Calculated properties

Calculations on a sheet of rhombohedral Bi2Se3 [R-3m] (2 layers) with PBE+D3 yield an IP of 5.58 eV.
Calculations on ordered ScAl₀.₅Ga₀.₅O₃ [R3] with LAK (remark: doubtful: it includes the strain energy of another functional's geometry) yield a formation energy of -3.27 eV per atom.